At the r2SCAN+rVV10 level, the (0001) face of Cu9NiPt2 [P-3m1, No. 164] (12.5 Å slab) shows a density of states N(E) averaged over approximately E_F ± 0.2 eV of 0.420 states/eV per atom.